Calculations on a neutral H_i center in Nb4VN5 [P-6m2, No. 187] (40-atom cell) with HSE yield a density of states within about 0.4 eV of the Fermi level of 0.079 states/eV per atom. With vdW-DF-C09, we obtain for Hf4PtS10 [C2/m, No. 12] (remark: doubtful) an electron effective mass of 0.90 m_e. With GGA-PBEsol, we obtain for Nb2O2F3 [C2/c, No. 15] a formation energy of -2.79 eV/atom. Calculations on a neutral V_Mg center (next to 4 Ga and 5 Mg) in BaMg3Ga2 [P-1, No. 2] (36-atom cell, from the pure elements) with PET-MAD-S 1.6 (machine-learned potential) yield a formation energy of 1.24 eV. With TM, we obtain for a W_Sc center (site 1 of 2) in cubic Sc2O3 (1 in 16) a net spin moment of the cell of 3 μB and a largest spin moment on one atom of 2.037 μB. Calculations on Nb4Mo3Ru2 [P-3m1, No. 164] with PET-OMat-S (machine-learned potential) yield an elastic constant C44 of 102.2 GPa, a Poisson's ratio (Hill average) of 0.327, a longitudinal speed of sound in a polycrystal of 5.951 km/s, a transverse speed of sound in a polycrystal of 3.017 km/s and an elastic Debye temperature of 396.1 K. Calculations on Ta3Fe8Sn [R3m, No. 160] with GGA-PBEsol yield a formation energy of -0.20 eV/atom. Calculations on BaIrPtO6 [P312, No. 149] with SevenNet-0 (machine-learned potential) yield a formation energy of -1.24 eV/atom. Calculations on the (001) surface of YLF (LiYF4) (8.0 Å film) with GGA-PBEsol yield an electron affinity of 1.74 eV. Calculations on a neutral Te_i center in Ga8Te3SeS4 [P1, No. 1] (32-atom cell, from the pure elements) with mBEEF (remark: doubtful: it includes the strain energy of another functional's geometry) yield a formation energy of 2.39 eV. Calculations on Ru2PtAl3 [P4/mmm, No. 123] with r²SCAN yield a lattice constant a of 3.019 Å, a lattice constant c of 8.914 Å, a density of 9.772 g/cm³, a mean distance to the nearest neighbour of 2.566 Å and a shortest distance between two atoms of 2.529 Å. Calculations on In substituting for Ge in Mn2PtGe [P4/mmm] (1 in 8) with PET-OMat-S (machine-learned potential) yield a substitution energy of 0.59 eV. With r2SCAN+D3(BJ), we obtain for ZnSbI [C2/c, No. 15] a lattice constant a of 4.592 Å, a lattice constant b of 21.22 Å and a lattice constant c of 4.163 Å. Calculations on Sc3RhAl3Si2 [P-62m, No. 189] with r²SCAN yield a volume of 17.0 Å³/atom. Calculations on Fe8Ir [C2/m, No. 12] with HSE yield a density of states within about 0.4 eV of the Fermi level of 0.408 states/eV per atom, a spin polarisation near the Fermi level of -53.31 % and a largest spin moment on one atom of 3.051 μB. With GGA-PBEsol, we obtain for the (10-10) surface of Ta2AlC MAX phase [P63/mmc] (10.6 Å film) a density of states within about 0.2 eV of the Fermi level of 0.475 states/eV per atom.